First-principles data

Within BEEF-vdW, Pt3Rh2V3 (Pm) is found to have a density of states within about 0.4 eV of the Fermi level of 1.038 states/eV per atom.

Within HSEsol, the (10-10) surface of Ti2Si (P63/mmc) (11.4 Å film) (remark: doubtful: it includes the strain energy of another functional's geometry) is found to have a surface energy of 2.78 J/m².

A neutral selenium vacancy (V_Se) (site 1 of 4) in HfPt2Se8Sn (C2/m) (supercell size: 24 atoms) was studied in r²SCAN+rVV10, where its density of states within about 0.4 eV of the Fermi level equals 0.231 states/eV per atom.

Within PBEsol, CdO6SnW (P42nm) is found to have a bulk modulus of 176 GPa.